Computed values

## SiGe (P-6m2), (10-10) in-plane biaxial strain of -0.75%
TASK results
effective mass of electrons: 0.31 m_e

## wurtzite zinc(II) selenide (P63mc), uniaxially strained by -1.5% along [11-20]
HSE results
effective mass of electrons: 0.13 m_e
expt.: unstrained ZnSe (F-43m): electron mass = 0.14 m_e (298 K)

## CsBiSSe (R3m)
HSE results
effective mass of electrons: 0.22 m_e

## CH8N4O4Se (P-1), on the lattice of CH8N4O4S
r2SCAN+D3(BJ) results
effective mass of electrons: 0.99 m_e

## C6H12Se2 (P-1), under an applied pressure of 1 GPa
rVV10 results
effective mass of electrons: 2.32 m_e

## C6H10Cl4N4Pt (P-1)
MS0 results
effective mass of electrons: 2.56 m_e

## wurtzite CdTe (P63mc), +4.5% shear strain between [0001] and [11-20]
GGA-PBEsol results
effective mass of electrons: 0.06 m_e
expt.: unstrained CdTe (zincblende, F-43m): electron mass = 0.1 m_e (300 K)

## C2H8IN (C2/m)
r2SCAN+D3(BJ) results
effective mass of electrons: 0.80 m_e